r2SCAN predicts that a Zn atom (bonded to 4 O at 1.87 to 2.08 Å) in a-InGaZnO4 (cooling rate 3 K/ps) (pristine structure from quench run 5) (remark: such values missed their lab check; a learned potential made the glass) has a C_Q(⁶⁷Zn) of -27.3 MHz and a quadrupolar asymmetry parameter η_Q of 0.76.
HSE06 on r²SCAN geometries gives a Zn atom (bonded to 4 O; 2.39 Å from the defect) at interstitial H (charge -1; as a hydroxyl; nearest metals Zn at 2.4 Å, Zn at 2.4 Å, In at 2.5 Å, In at 2.6 Å and Zn at 3.4 Å) in amorphous In-Zn-O with In:Zn = 1:3 (remark: such values missed their lab check; a learned potential made the glass; it may ionize in a larger cell; metals trap two of the electrons, and in HSE06 such forms are almost never as stable as charge +1) a C_Q(⁶⁷Zn) of 11.1 MHz.
LAK on r²SCAN geometries gives a Zn atom (bonded to 4 O; 3.28 Å from the defect) at an O vacancy holding two H (charge +2; as one H on metal and a hydroxyl; the missing O was bonded to 1 In and 3 Zn; nearest metals Zn at 1.9 Å, Zn at 2.2 Å, In at 2.3 Å, Zn at 2.8 Å and Zn at 3.1 Å) in amorphous In-Zn-O with In:Zn = 1:5 (remark: such values missed their lab check; a learned potential made the glass; the sign means little, as η is near 1) a C_Q(⁶⁷Zn) of -26.6 MHz.
HSE06 on r²SCAN geometries gives a Zn atom (bonded to 4 O; 4.00 Å from the defect) at an O vacancy (charge +2; the missing O was bonded to 3 In and 1 Zn; nearest metals In at 2.3 Å, Zn at 2.5 Å, In at 2.7 Å, In at 3.2 Å and In at 3.3 Å) in amorphous In-Zn-O with In:Zn = 1:2 (remark: such values missed their lab check; a learned potential made the glass; the sign means little, as η is near 1) a C_Q(⁶⁷Zn) of 18.1 MHz.
r²SCAN with semicore states predicts that a Zn atom (bonded to 4 O at 1.94 to 2.11 Å) in amorphous indium gallium zinc oxide with an atomic ratio of In:Ga:Zn = 2:1:1 (pristine structure from quench run 1) (remark: such values missed their lab check; a learned potential made the glass) has a C_Q(⁶⁷Zn) of 33.3 MHz.
LAK on r²SCAN geometries predicts that a Zn atom (bonded to 4 O; 1.94 Å from the defect) at an O vacancy (charge +2; the missing O was bonded to 1 Ga and 3 Zn; nearest metals Zn at 1.9 Å, Zn at 2.4 Å, Ga at 2.8 Å, Zn at 3.0 Å and Zn at 3.1 Å) in amorphous indium gallium zinc oxide with an atomic ratio of In:Ga:Zn = 1:3:6 (remark: such values missed their lab check; a learned potential made the glass) has a C_Q(⁶⁷Zn) of 32.8 MHz.